DFT results

- amorphous InGaZnO4 of low density (5.53 g/cm³), In atom (bonded to 4 O; 3.34 Å from the defect) at interstitial H (charge -1; as a hydroxyl; nearest metals Zn at 2.4 Å, Zn at 2.5 Å, Zn at 2.7 Å, In at 3.2 Å and Ga at 3.3 Å): HSE06 on r2SCAN geometries (remark: such values missed their lab check, which had only other elements; a learned potential made the glass; it may ionize in a larger cell; metals trap two of the electrons, and in HSE06 such forms are almost never as stable as charge +1; includes a lasting rearrangement of the glass) indium-115 quadrupolar coupling C_Q -302 MHz
- surface reaction Al(CH3)3Cl_ads + Cu_ads → Al(CH3)2Cl_ads + Cu(CH3)_ads on Al-terminated θ-CuAl2(001): RPBE//rev-vdW-DF2 (remark: the surface itself rearranges; the saddle is only one stage's, and another may be higher; DFT didn't follow the whole path) activation energy relative to the separately adsorbed reactants 0.29 eV
- gas-phase reaction InH2(NHtBu) → InH2 + NHtBu: ωB97M-V//PBE0-D3(BJ) (remark: not checked against measurements) bond-breaking enthalpy at 298 K 298.5 kJ/mol, Gibbs energy change on reaction at 298 K and 1 bar 247 kJ/mol, Gibbs energy change on reaction at 500 K and 1 bar 211 kJ/mol, Gibbs energy change on reaction at 700 K and 1 bar 176 kJ/mol
- HfO2/SiO2 on Si0.75Ge0.25(001) strained to Si, O atom (bonded to 1 Si at 1.66 Å and 1 P at 1.66 Å with an angle of 152°; bonded to the added P; 0.1 Å into the Si0.75Ge0.25 from the Si0.75Ge0.25/SiO2 interface at the channel's upper face) at a Si dangling bond (backed by one Ge, one O and one Si) with P in place of the Si (charge 0; 0.5 Å into the Si0.75Ge0.25 from the Si0.75Ge0.25/SiO2 interface at the channel's upper face) in a stack: PBEsol ΔSCF on HSE06 geometries (remark: atoms' shifts narrowly missed their lab check; one small model of the interface; the alloy is an ordered stand-in) O 1s BE shift vs. the same atom without the defect 0.10 eV, initial-state term of ΔEB(O 1s) relative to the same atom in the defect-free model 0.32 eV, final-state component of the O 1s CLS vs. the same atom in the defect-free cell -0.22 eV
- beta-silicon nitride, interstitial O atom, neutral charge state: HSE on-site IFC of O (softest axis) 5.8 eV/Å², intermediate principal value of the onsite force-constant tensor Φii of the oxygen atom 14.2 eV/Å², O self-force constant along the stiffest principal axis 28.0 eV/Å²
- a-InGaZnO (In:Ga:Zn = 5:1:6), In atom (bonded to 6 O at 2.10 to 2.53 Å), quenched structure 3, no defects: LAK on r2SCAN geometries (remark: such values missed their lab check, which had only other elements; a learned potential made the glass) indium-115 quadrupolar coupling C_Q 301 MHz
- polar orthorhombic (Pca21) HfO2 with In on 6.25% of the cation sites and compensating vacancies on 1.56% of the O sites, 0 GPa, one Hf30In2O63 quasirandom supercell, spatially uniform +P to −P switching, cross-plane oxygen motion through Pbcm: r²SCAN (remark: the same calculation in r2SCAN+rVV10 missed its lab check; real films switch at far lower fields) intrinsic coercive field for forward switching, from the steepest slope of the energy path 21.0 MV/cm, backward-switching intrinsic Ec, from the steepest gradient of the energy–polarization path 19.1 MV/cm
- amorphous HfO2 with 6.7 OH/nm², MoO2Cl2 adsorbed on a full inhibitor layer of (dimethylamino)trimethylsilane (bound by SiMe3(NMe2) + H* → SiC3H9* + C2H7N; 2.5 per nm²), surface cell area 1.19 nm²: r2SCAN+rVV10 (remark: not checked against measurements; one patch of a glass that a learned potential made) molecular ΔE_ads (negative for binding) -1.19 eV
- NH adlayer on Al-terminated Al3Ta(110), supercell area of 1.4 nm²: rev-vdW-DF2 (remark: lies above a mixture of thinner and denser layers in rev-vdW-DF2) electron work function at a surface coverage of 6.5 nm⁻² 2.99 eV
- dissociation of adsorbed SiCl3F into adsorbed SiCl2F and an adsorbed Cl atom on Si-terminated IrSi(011) (axes b < a < c): harmonic transition-state theory on optB88-vdW//rev-vdW-DF2 (remark: the same calculation in rev-vdW-DF2 missed its lab check on barriers) log10 of the forward rate constant in s⁻¹ at 200 °C 3.3, log10 of the forward rate constant in s⁻¹ at 300 °C 4.9, log10 of the forward rate constant in s⁻¹ at 400 °C 6.0, lg(k_rev/s⁻¹) at 300 °C, site-normalised, unit coverages -8.1, log10 of the reaction probability per incident gas molecule at 300 °C -7.0
- decomposition of surface-bound CH3CHCH to surface-bound CH3CCH and hydrogen adatom on Mo(110): optB88-vdW//rev-vdW-DF2 (remark: the same calculation in rev-vdW-DF2 missed its lab check; no saddle, as the path falls straight to the products; the top lies below the separated reactants or products) proposed-path barrier height above the adsorbed initial state -0.01 eV
- gaseous Pd(tfac)2, tfac: trifluoroacetylacetonato: PBE0-D3(BJ) d_Pd-O (central atom-ligand bond) 1.976 angstrom, intrinsic atomic orbital charge on the central Pd 0.90 e, net Bader charge on the Pd center 1.02 e
- methyl-terminated OSG (SiCOH) with Me/Si ≈ 0.33 (Si30C10O55H30 cell), one Xe atom: r2SCAN on r2SCAN+rVV10 geometries (remark: not checked against measurements; the glass is a bond-switching model; in some cells the top is approximate, as no saddle converged) gas permeation barrier, taken as the maximum insertion energy along the easiest path through the glass with respect to the free gas (median of 5 supercells) 1.22 eV, median Ea for diffusion (highest transition state on the easiest route through the glass vs. the most stable site, n = 5 cells) 1.33 eV
- gas-phase dissociation IrMeF3⁻ → IrF3 + CH3⁻: ωB97M-V//ωB97X-D3(BJ) (remark: not checked against measurements) energy of dissociation at 0 K 5.86 eV
- gaseous YI2, name: yttrium diiodide: PBE0-D3(BJ)//ωB97X-D3(BJ) (remark: not checked against measurements) first vertical ionization energy 6.50 eV, IE_ad 6.42 eV, adiabatic electron affinity (AEA) 1.58 eV
- single H substituting for one O in amorphous In–Zn oxide of composition In:Zn = 1:2, mean over 6 sites in a 2 In + 2 Zn environment: HSE (remark: a learned potential made the glass; not checked against measurements; the RPA puts such levels lower in energy; some of its traps are shallow in r2SCAN, and may ionise in a larger cell) (1−/1+) CTL below the CBM -0.94 eV, (+1/-1) charge transition level below the conduction band minimum, after any downhill hop in each charge state -0.99 eV
- free-standing ZrO2 slab (parent phase: polar orthorhombic Pca21, orientation: (001), cation layers: 6), c as the polar axis, O exchanged for F on the negative surface and F⁻ adsorbed on the positive surface, 3 of each per 1×2 cell of area 53 Å²: one-shot HSE06 on r2SCAN+rVV10 orbitals and geometries (remark: not checked against measurements; includes the effect of the field from its faces' net charge) surface excess energy per unit area, averaged over the top and bottom surfaces and referenced to the crystal and free HF and H2O at 0 K 0.379 J/m^2, total energy referenced to the monoclinic (P21/c) bulk crystal and isolated HF and H2O at T = 0 K 167.7 meV per cation
- a-InGaZnO (In:Ga:Zn = 1:2:1), In atom (neighbours O at 2.07, 2.11, 2.13, 2.17 and 2.23 Å; nearest metal Ga at 3.09 Å; 5.04 Å from the defect) at an O vacancy holding one H (charge 0; as H on metal; the missing O was bonded to 3 In and 1 Ga; nearest metals Ga at 2.2 Å, In at 2.4 Å, In at 2.5 Å, In at 2.6 Å and Zn at 3.1 Å): LAK on r2SCAN geometries (remark: not checked against measurements; a learned potential made the glass; it may ionize in a larger cell; the isotropic part lacks core polarization; this form is never the stable one in HSE06) isotropic ¹¹⁵In HFCC 73.0 MHz, principal hyperfine parameter Aii of ¹¹⁵In (smallest in magnitude) 72.0 MHz, principal ¹¹⁵In hyperfine coupling constant of intermediate magnitude 73.0 MHz, ¹¹⁵In hyperfine coupling tensor principal component (largest in magnitude) 74.0 MHz
- gas-phase dissociative ionization e⁻ + Ni(EtCp)F → Ni(EtCp) + F⁺ + 2 e⁻: r2SCAN-D4//ωB97X-D3(BJ) (remark: not checked against measurements) thermochemical reaction threshold ΔE(0 K) 23.12 eV
- vapor-phase ligand metathesis of SiH2Cl2 with SiH2I2 giving SiHCl2I and SiH3I: PBE0-D3(BJ)//ωB97X-D3(BJ) (remark: not checked against measurements) ΔH of reaction at 298 K 1.3 kJ/mol
- the aqueous cleavage of the Si-N bond of SiF3-N(SiH3)2 (a cluster model of silicon nitride) by NH2O⁻, 3 further explicit waters, etchant at 1 mol/L, associative path: ωB97M-V/SMD//B3LYP-D4 (remark: this method missed its lab check; no saddle was found, so a constrained structure stands in for it; in ωB97M-V/SMD it lies below a neighboring minimum, so is no barrier from that side) ΔG_TS1 relative to the sum of the isolated reactants (Si–N bond making, T = 25 °C) 31.0 kJ/mol
- (110) face of bare tungsten, ordered monolayer of the alkyne C20H38 (R-C≡CH → RCC* + ½ H2, R = octadecyl), surface density 3.54 molecules per nm², 1 in each cell: rev-vdW-DF2 (remark: this kind of calculation missed its lab check; such changes were mostly too negative) work function difference (coated minus uncoated) -1.08 eV
- the gas-phase dissociative ionization e⁻ + PH2F → PH2 + F⁺ + 2 e⁻: PBE0-D3(BJ)//ωB97X-D3(BJ) (remark: not checked against measurements) thermochemical reaction threshold ΔE(0 K) 22.01 eV
- Ru(C2H5)Cp(CO)2 adsorbed on Ru(0001) precovered with 5.0 O per nm², supercell area of 1.59 nm²: r2SCAN+rVV10//rev-vdW-DF2 (remark: the same calculation in rev-vdW-DF2 missed its lab check on clean surfaces) ΔE_ads (negative for stable adsorption) -2.60 eV, adsorption energy relative to that on the clean surface (positive = destabilized) 0.71 eV
- the Σ11 (113)[1-10] symmetric tilt grain boundary in fcc Rh: r2SCAN + Landauer transport (remark: this method missed its lab check) specific resistance (resistance × area) 0.194 fΩ m², ⟨R⟩, average electron reflection probability 31.4 %, Landauer conductance per unit area 1.618 ×10¹⁵ S/m²
- bare α-quartz SiO2(0001), closed by siloxane bridges, band of the antisymmetric deformation of CH3 bonded to N (mixed with the antisymmetric deformation of CH3 bonded to C; scissor of CH2 bonded to C and N; 8 modes per cell) at the reacting site after the step Hf(NEtMe)4 → Hf(NEtMe)3* + NEtMe*, 1.4 nm² cell: r2SCAN+rVV10 (remark: not checked against measurements; the product may have lower forms) per-cell infrared absorption intensity for light polarized normal to the surface 12 km/mol
- reaction NH* + O* → OH* + N* on Ru/Si-terminated CsCl-type RuSi(110): r2SCAN+rVV10//rev-vdW-DF2 (remark: not checked against measurements) reaction energy with each species adsorbed separately 0.84 eV
- diamond cubic silicon, interstitial Rh atom, charge -1, atom: Si with 4 Si at 2.31 to 2.41 Å and 1 Rh at 2.37 Å, 2.4 Å from the defect: r2SCAN ΔSCF (remark: such values missed their lab check; one k-point can split like atoms by about 0.3 eV; the frozen core may make Si's shifts 10 to 20% too large) ΔBE(Si 2p) vs. defect-free bulk -0.46 eV, initial-state term of ΔEB(Si 2p) (defective minus perfect crystal) -0.38 eV, screening contribution to the Si 2p binding-energy shift with respect to the pristine crystal -0.08 eV
- hexagonal lanthanum oxide, Rh substitutional on La: DD-RSH-CAM (remark: less sure for a partly filled d or f shell; r2SCAN misplaces the host's 4f levels; a charge may not be stable; the host's gap may be too wide) (1+/2+) CTL above the VBM 1.70 eV, (1+/2+) CTL below the CBM 4.59 eV, (0/1+) CTL above the VBM 1.90 eV, (0/1+) CTL below the CBM 4.38 eV
- bare copper(111), reaction [C2H5O]* + Hf(NMe2)4 → NMe2* + [C2H5O]Hf(NMe2)3 (Hf(NMe2)4 = tetrakis(dimethylamido)hafnium) at a full inhibitor layer of ethanol (bound by EtOH → C2H5O* + ½ H2; 4.7 per nm²), less one molecule per cell,, 1.48 nm² periodic slab, gas held at 10 Pa: transition-state theory on r2SCAN+rVV10 (remark: not checked against measurements; from a constrained structure, not a true saddle; the top may be a constrained point on the way into the layer; with estimated vibrations) kB T² d ln k/dT for the reaction from the adsorbed state at 250 °C 0.68 eV, log10(ν / s⁻¹) of the reaction out of the adsorbed state at 250 °C 13.1, log k (base 10, k in s⁻¹) for the surface reaction from the adsorbed state at 250 °C 6.6, log10 of the reaction probability at 250 °C -7.3
- gas-phase reaction [AlEtCl2]2 → 2 AlEtCl2: CCSD(T)//PBE0-D3(BJ) dissociation enthalpy ΔH at 298 K 129.8 kJ/mol
- •Ga≡N3 defect near the interface of SiO2 on polar-face Al0.25Ga0.75N, 0.6 Å into the Al0.25Ga0.75N from interface 1, the metal face, (0001), of Al0.25Ga0.75N against SiO2, total charge +1, reaction: Ga-H + H on an anion → bare Ga + H2: r²SCAN (remark: one path at one site in one model; the reactants have a lower arrangement; not checked against measurements) reactant-state energy relative to the separated neutral dangling bond, H2 gas molecule and hole at the top of the Al0.25Ga0.75N valence band -2.36 eV